DFT results

Task: estimate the PBEsol result for a (11-20)-oriented InAl2PSb2 surface (space group P3m1) (10.7 Å slab).
Answer: surface energy 0.4 J/m2

Task: estimate the PBEsol result for WRu4Al3 intermetallic (space group I4/mmm).
Answer: lowest optical phonon at the zone centre (negative if imaginary) 131.9 cm⁻¹